Simulation summary

ordered InP$_{0.25}$As$_{0.25}$Sb$_{0.5}$ in Amm2 by optPBE-vdW → G$_{VRH}$ 20.64 GPa, E$_{VRH}$ 53.20 GPa, Poisson's ratio (Voigt–Reuss–Hill average) 0.289, empirically predicted hardness H$_V$ 3.117 GPa, longitudinal sound velocity v$_l$ (polycrystalline) 3.669 km/s, polycrystalline transverse sound velocity 2.000 km/s
Mo2W3Al in Cm by EAM (force field) → G$_{VRH}$ 106.0 GPa, E$_{VRH}$ 277.6 GPa, highest Γ-point phonon frequency of the simulation cell 313.7 cm-1, E$_{mix}$ (ref. Mo$_5$Al and W$_5$Al, both C2/m) -10.37 meV atom⁻¹, Poisson's ratio (Voigt–Reuss–Hill average) 0.309, longitudinal sound velocity v$_l$ (polycrystalline) 5.384 km/s